The reaction Ga(C2H5)3(g) → Ga(C2H5)2* + C2H5* (dissociative adsorption; Ga(C2H5)2 goes to the P atom and C2H5 to the Ga atom) at the two atoms of one dimer (bare Ga and bare P) on pristine mixed-dimer-terminated GaP(001)-2×4 (2.36 nm² supercell) was studied in r²SCAN+rVV10, where its Ga-P distance at the transition state (a bond that the reaction forms) equals 2.45 Å, its C-Ga distance at the transition state (a bond that the reaction forms) equals 2.30 Å, its Ga-C distance at the transition state (a bond that the reaction breaks) equals 2.25 Å and its lower bound on the transition state's imaginary frequency equals 515 cm-1.